Simulation summary

[SevenNet-0 (machine-learned potential)] Ba4ZnCdSn2 (R-3m): elastic constant C44 = 5.60 GPa
[DFT (PBEsol)] antifluorite Ir2P: elastic constant C44 = 54.39 GPa, Drude plasma energy (mean over directions) = 7.782 eV, resistivity times mean free path, ρλ (mean over directions) = 9.171 10⁻¹⁶ Ω m², Poisson's ratio (Hill average) = 0.347, longitudinal speed of sound in a polycrystal = 5.249 km/s, transverse speed of sound in a polycrystal = 2.538 km/s
[PET-OMat-S (machine-learned potential)] LaHfTaO6 (P312): elastic constant C44 = 51.52 GPa, Poisson's ratio (Hill average) = 0.319, longitudinal speed of sound in a polycrystal = 5.267 km/s, transverse speed of sound in a polycrystal = 2.715 km/s, elastic Debye temperature = 370.9 K
[MACE-MPA-0 (machine-learned potential)] La2AlNiO6 (P4/mmm): elastic constant C44 = 117.0 GPa
[SevenNet-l3i5 (machine-learned potential)] InGa4AlP6 (P3m1): elastic constant C44 = 30.42 GPa, Poisson's ratio (Hill average) = 0.273, Vickers hardness (empirical estimate) = 5.546 GPa, longitudinal speed of sound in a polycrystal = 5.523 km/s, transverse speed of sound in a polycrystal = 3.085 km/s, elastic Debye temperature = 366.3 K
[PET-OMat-S (machine-learned potential)] MnFe2PdNi12 (R-3m): elastic constant C44 = 75.34 GPa
[PET-OMAD-S+D3(BJ) (machine-learned potential)] Hf4ZrS2Se8 (P-3m1): elastic constant C44 = 24.07 GPa
[r2SCAN meta-GGA] Ti (Fm-3m): elastic constant C44 = 65.68 GPa, Poisson's ratio (Hill average) = 0.340, longitudinal speed of sound in a polycrystal = 6.012 km/s, transverse speed of sound in a polycrystal = 2.958 km/s, elastic Debye temperature = 381.5 K [lab value: Ti (P63/mmc): longitudinal speed of sound 6000 m/s (293 K), transverse speed of sound 3125 m/s (298 K); Ti (phase not stated): Debye temperature 420 K (mostly from low-temperature calorimetry); Ti (α hcp, P63/mmc): Poisson's ratio 0.32]
[SevenNet-l3i5 (machine-learned potential)] HfNbO4 (R-3m): elastic constant C44 = 128.0 GPa, Poisson's ratio (Hill average) = 0.353, longitudinal speed of sound in a polycrystal = 6.396 km/s, transverse speed of sound in a polycrystal = 3.047 km/s, elastic Debye temperature = 461.4 K
[SevenNet-l3i5 (machine-learned potential)] CdPtCl6 (R-3): elastic constant C44 = 11.56 GPa, Poisson's ratio (Hill average) = 0.328, longitudinal speed of sound in a polycrystal = 3.116 km/s, transverse speed of sound in a polycrystal = 1.575 km/s, elastic Debye temperature = 183.7 K
[PET-OMat-S+D3(BJ) (machine-learned potential)] Sc3In2N5 (R-3m): elastic constant C44 = 96.45 GPa, Poisson's ratio (Hill average) = 0.246, longitudinal speed of sound in a polycrystal = 7.453 km/s, transverse speed of sound in a polycrystal = 4.327 km/s, elastic Debye temperature = 627.8 K
[PET-OMat-S (machine-learned potential)] HfWB (P3m1): elastic constant C44 = 72.54 GPa, Poisson's ratio (Hill average) = 0.319, longitudinal speed of sound in a polycrystal = 4.550 km/s, transverse speed of sound in a polycrystal = 2.345 km/s, elastic Debye temperature = 318.1 K